Calculated properties

GFN1-xTB (tight binding) run on ordered Ga0.875Al0.125N (Cm), [010] axis strained uniaxially by -1.5% finished: energy relative to the unstrained cell = 1.325 meV/atom, uniaxial stress, positive in tension = -2.195 GPa
PBEsol+D3(BJ) run on Te-I, under biaxial strain of +2% in the (0001) plane, other dimensions fixed finished: energy relative to the unstrained cell = 7.433 meV/atom, mean in-plane stress, positive in tension = 1.760 GPa